When Mg4CsSbAs2 (No. 123) (+2% biaxial strain in the (100) plane, other dimensions held) is calculated with PBEsol, the strain energy Es is 3.759 meV per atom and the half-trace of the in-plane stress tensor (compression negative) is 1.176 GPa.
We ran PET-OMat-S (machine-learned potential) on rhombohedral AlLaO3 (No. 167) (+3% shear strain between [0001] and [11-20]) and found that its strain energy Es is 2.211 meV per atom and its shear stress τ is 2.589 GPa.
When CaPdBN (P4/nmm) (+3% biaxial strain in the (110) plane) is calculated with SevenNet-l3i5 (machine-learned potential), the strain energy Es is 15.68 meV per atom and the half-trace of the in-plane stress tensor (compression negative) is 5.771 GPa.
When Al2Ga2Sc3N7 (No. 160) (+2.4% uniaxial strain along [11-20], other dimensions held) is calculated with PET-OMat-S+D3(BJ) (machine-learned potential), the strain energy Es is 7.534 meV per atom and the uniaxial normal stress (compression negative) is 9.922 GPa.
We ran SevenNet-l3i5+D3(BJ) (machine-learned potential) on TiSn3S8 (P3m1) (-1% uniaxial strain along [1-100]) and found that its strain energy Es is 0.742 meV per atom and its uniaxial normal stress (compression negative) is -1.099 GPa.
We ran rVV10 on SbS (P-3m1) (-0.5% biaxial strain in the (0001) plane) and found that its strain energy Es is 0.364 meV per atom and its half-trace of the in-plane stress tensor (compression negative) is -0.443 GPa.
We ran PBEsol on TaFePb2O6 (No. 123) (-3.6% biaxial strain in the (110) plane) (remark: not the ground state; doubtful) and found that its strain energy Es is 22.83 meV per atom and its half-trace of the in-plane stress tensor (compression negative) is -8.361 GPa.
We ran r2SCAN on UK2O4 (No. 139) (+3% biaxial strain in the (100) plane) and found that its strain energy Es is 13.60 meV per atom and its half-trace of the in-plane stress tensor (compression negative) is 3.729 GPa.